DFT results

Formula & Space group & Functional & Result \\
\hline
B2 O5 Sn2 & P1 & r²SCAN & ΔE$_f$ -2.0 eV atom⁻¹ \\
rubidium silver neptunium oxide Rb$_3$AgNp$_2$O$_9$ & P-3m1 & r²SCAN & average partial charge on rubidium by Bader partitioning 0.87 e; average partial charge on silver by Bader partitioning 0.81 e; average partial charge on neptunium by Bader partitioning 2.87 e; average partial charge on oxygen by Bader partitioning -1.02 e \\
palladium tin arsenide Pd$_8$SnAs$_2$ & P-1 & r²SCAN & modulus of elasticity in shear 40.1 GPa; Young's modulus E 111 GPa; negative ratio of transverse to axial strain 0.38; density 10.7 g/cm3; bulk modulus under hydrostatic loading 156 GPa; universal anisotropy index (5G_V/G$_R$ + K$_V$/K$_R$ − 6) 0.51 \\
potassium nickel hydride K$_3$NiH$_5$ & P4/mbm & r²SCAN & volume 16 A^3/atom \\
strontium copper oxide Sr$_2$Cu$_3$O$_5$ & Immm & HSE & calculated band gap 2.4 eV \\
yttrium silver selenide Y$_2$AgSe & Cmcm & r²SCAN & D(E$_F$) 0.50 per eV per atom \\
yttrium palladium telluride Y$_4$PdTe & Pnma & r²SCAN & D(E$_F$) 0.60 per eV per atom \\
titanium molybdenum arsenide TiMoAs$_2$ & Pmc2$_1$ & r²SCAN & compression modulus 143 GPa \\
NbFe4Cu & F-43m & r²SCAN & volume 13 A^3/atom \\
YAu$_3$Al$_3$ intermetallic & P2$_1$/m & r²SCAN & ΔE$_f$ -0.6 eV atom⁻¹ \\
C$_5$H$_7$ClN$_2$NiO$_4$ & Pna2$_1$ & r2SCAN+rVV10 & a-axis hole effective mass 6.7 mₑ; b-axis hole effective mass 8.6 mₑ; m*$_h$,∥c 23 mₑ \\
LaZrPd$_2$ intermetallic & P4/mmm & r²SCAN & La-5d N(E$_F$) per eV per La atom 1.23; La-4f N(E$_F$) per eV per La atom 0.12; Zr-4d N(E$_F$) per eV per Zr atom 1.00; Pd-4d N(E$_F$) per eV per Pd atom 0.19 \\